| Formula | System | Functional | Remark | Result |
|---|---|---|---|---|
| rutile TiO2 with 2 La for Ti and 1 O vacancy in 16 formula units | lowest arrangement found, stress-free, space group P1 | r2SCAN+rVV10 | not checked against measurements; the rutile cell is partly reconstructed; the rutile cell can't hold a distortion that may lower it | VBM O fraction 0.98; Ti weight at the conduction band minimum (CBM) 0.94; O weight at the conduction band minimum (CBM) 0.06 |
| Al-doped rutile TiO2 with 2 Al replacing Ti and 1 O vacancy per 16 formula units | lowest arrangement found, (001) film clamped to the lattice of RuO2, space group Fmm2 | r2SCAN+rVV10 | not checked against measurements; the rutile cell can't hold a distortion that may lower it | VBM O fraction 0.99; Ti weight at the conduction band minimum (CBM) 0.95 |
| Hf-substituted perovskite SrTiO3 (1 Hf on Ti sites per 4 formula units) | (001) film, 0% epitaxial strain, P1 structure | r2SCAN+rVV10 | not checked against measurements; for one orientation of the dopants | VBM O fraction 0.98; Ti weight at the conduction band minimum (CBM) 0.92; O weight at the conduction band minimum (CBM) 0.06 |
| Al-doped rutile TiO2 with 2 Al replacing Ti and 1 O vacancy per 8 formula units | film orientation: (001), biaxial strain: -1%, space group: Cm, configuration: lowest in energy found | r2SCAN+rVV10 | not checked against measurements | VBM O fraction 0.98; Ti weight at the conduction band minimum (CBM) 0.89; O weight at the conduction band minimum (CBM) 0.09 |
| perovskite polymorph of SrTiO3 | (001) film at +1% biaxial strain, space group Ima2 | r2SCAN+rVV10 | not checked against measurements | VBM O fraction 0.98; Ti weight at the conduction band minimum (CBM) 0.93 |
| anatase TiO2 with 1 Si for Ti in 8 formula units | (001) film at 0% biaxial strain, space group P-42m | r2SCAN+rVV10 | not checked against measurements | VBM O fraction 0.95; VBM Ti fraction 0.05; Ti weight at the conduction band minimum (CBM) 0.98 |
| Ruddlesden-Popper Sr4Ti3O10 supercell (2 f.u.) containing 1 Al and 1 Nb on the Ti sublattice | lowest arrangement found, stress-free, space group Cmmm | r2SCAN+rVV10 | not checked against measurements | VBM O fraction 0.99; Ti weight at the conduction band minimum (CBM) 0.95 |
| a (111) superlattice of perovskite SrTiO3 and CaZrO3 | 2 and 2 cation planes in turn, stress-free, space group R3 | r2SCAN+rVV10 | not checked against measurements | VBM O fraction 0.96; Ti weight at the conduction band minimum (CBM) 0.80; O weight at the conduction band minimum (CBM) 0.09; Zr weight at the conduction band minimum (CBM) 0.09 |
| Ga-doped rutile TiO2 with 2 Ga replacing Ti and 1 O vacancy per 8 formula units | lowest-energy configuration found, (101) film coherently strained to SnO2, space group P1 | r2SCAN+rVV10 | not checked against measurements; for one orientation of the dopants | VBM O fraction 0.97; Ti weight at the conduction band minimum (CBM) 0.86; O weight at the conduction band minimum (CBM) 0.08; Ga weight at the conduction band minimum (CBM) 0.07 |
| anatase TiO2 with 1 P for Ti and 1 N for O in 8 formula units | lowest arrangement found, stress-free, space group P1 | r2SCAN+rVV10 | not checked against measurements | VBM O fraction 0.53; VBM N fraction 0.40; VBM Ti fraction 0.07; Ti weight at the conduction band minimum (CBM) 0.96 |
| perovskite (CaTiO3)_8 containing 1 Ca-site La and 1 O-site N | energetically preferred among sampled configurations, mechanically free, P1 structure | r2SCAN+rVV10 | not checked against measurements | VBM O fraction 0.48; VBM N fraction 0.37; VBM Ti fraction 0.12; Ti weight at the conduction band minimum (CBM) 0.93; O weight at the conduction band minimum (CBM) 0.05 |
| a (100) superlattice of rutile TiO2 and SnO2 | 2 and 1 cation planes in turn, stress-free, space group Pnn2 | r2SCAN+rVV10 | not checked against measurements; the rutile cell can't hold a distortion that may lower it | VBM O fraction 0.99; Ti weight at the conduction band minimum (CBM) 0.85; O weight at the conduction band minimum (CBM) 0.09; Sn weight at the conduction band minimum (CBM) 0.06 |
| (La, W) co-doped rutile TiO2 with 2 La and 1 W on Ti sites in 8 formula units | energetically preferred among sampled configurations, mechanically free, P1 structure | r2SCAN+rVV10 | not checked against measurements; the rutile cell is partly reconstructed | VBM O fraction 0.97; Ti weight at the conduction band minimum (CBM) 0.54; W weight at the conduction band minimum (CBM) 0.32; O weight at the conduction band minimum (CBM) 0.12 |
| perovskite SrTiO3 with 2 Al substituting for Ti and 1 O vacancy per 8 formula units | lowest arrangement found, stress-free, space group Amm2 | r2SCAN+rVV10 | not checked against measurements; its symmetry isn't settled | VBM O fraction 0.99; Ti weight at the conduction band minimum (CBM) 0.95 |
| La-doped rutile TiO2 with 2 La replacing Ti and 1 O vacancy per 12 formula units | energetically preferred among sampled configurations, mechanically free, P1 structure | r2SCAN+rVV10 | not checked against measurements; the rutile cell is probably only metastable; the rutile cell is partly reconstructed; the rutile cell can't hold a distortion that may lower it | VBM O fraction 0.97; Ti weight at the conduction band minimum (CBM) 0.94; O weight at the conduction band minimum (CBM) 0.06 |
| anatase TiO2:Sc,Ta (1 Sc and 1 Ta at Ti sites, 8-formula-unit cell) | space group P-42m, lowest-energy configuration sampled, fully relaxed at zero pressure | r2SCAN+rVV10 | not checked against measurements | VBM O fraction 0.97; Ti weight at the conduction band minimum (CBM) 0.98 |